Simulation summary

* LaSeO3F [P21/c]: r2SCAN meta-GGA m_e* along b 3.9 m₀, effective mass m_n* for electrons 7° away from the c axis 45 m₀
* MgCa2S3 [P-3m1]: GW (G0W0@r2SCAN) calculated E_g^dir 5.42 eV, quasiparticle weight at the valence band maximum 0.78, quasiparticle weight at the conduction band minimum 0.82
* CuRh4La2Sb3 [P-4m2]: r2SCAN meta-GGA (remark: metallic, and in good metals electrons carry most of the heat) bulk modulus divided by modulus of rigidity 3.44, compressional wave velocity 4.46 km/s, transverse acoustic velocity 2.04 km/s, Debye-averaged speed of sound 2.30 km/s, Debye temperature θ_D 249 K, theoretical minimum κ_L 0.63 W/m-K
* PaCd2TlO6 [R3]: HSE06 hybrid DFT calculated E_g^dir 3.32 eV, calculated band gap with SOC 2.83 eV, calculated direct band gap with SOC 3.31 eV